Calculated properties

| Crystal | Case | Method | Remark | Result |
|---|---|---|---|---|
| BH3* → BH2* + H*, Ir(111), 2.5 Me-amd nm⁻² precoverage | 1.61 nm² cell, Me-amd: N,N'-dimethylacetamidinate | harmonic transition-state theory on rev-vdW-DF2 | this method missed its lab check on clean surfaces' barriers; no saddle was found on the path; further bonds break past the saddle | log10 of the forward rate constant in s⁻¹ (200 °C) 12.9; log10 of the forward rate constant in s⁻¹ (300 °C) 13.1; log10 of the forward rate constant in s⁻¹ (400 °C) 13.1; log10 of the backward rate constant in s⁻¹ (300 °C, per site at unit coverages) 13.1 |
| the reaction CH3OH* → CH3* + OH* on Ru(0001) precovered with 5.9 CO per nm² | 1.02 nm² cell | harmonic transition-state theory on RPBE//rev-vdW-DF2 | - | log10 of the forward rate constant in s⁻¹ (200 °C) -6.1; log10 of the forward rate constant in s⁻¹ (300 °C) -2.6; log10 of the forward rate constant in s⁻¹ (400 °C) -0.2; log10 of the backward rate constant in s⁻¹ (300 °C, per site at unit coverages) -7.1; log10 of the reaction probability per collision from the gas (300 °C, if the layer doesn't block it) -19.5 |
| Al(C2H5)3* → Al(C2H5)2* + C2H5* on Al-terminated Al3Ta(110) with 7.2 CH3 nm⁻² preadsorbed | 1.4 nm² of surface per periodic cell | harmonic transition-state theory on optB88-vdW//rev-vdW-DF2 | the same calculation in rev-vdW-DF2 missed its lab check on clean surfaces' barriers; it may split as it lands; the layer has a lower arrangement that the search missed; only an estimate, as no saddle converged; may be too fast, as any rise to the separated fragments isn't counted | log10 of the forward rate constant in s⁻¹ (200 °C) -9.2; log10 of the forward rate constant in s⁻¹ (300 °C) -5.8; log10 of the forward rate constant in s⁻¹ (400 °C) -3.4 |
| CoSi2(110) surface step SiN(CH3)2(a) → N(CH3)2(a) + Si(a) (Co/Si-terminated face) | - | harmonic transition-state theory on optB88-vdW//rev-vdW-DF2 | the same calculation in rev-vdW-DF2 missed its lab check on barriers | log10 of the forward rate constant in s⁻¹ (200 °C) 1.5; log10 of the forward rate constant in s⁻¹ (300 °C) 3.3; log10 of the forward rate constant in s⁻¹ (400 °C) 4.5; log10 of the backward rate constant in s⁻¹ (300 °C, per site at unit coverages) 4.7 |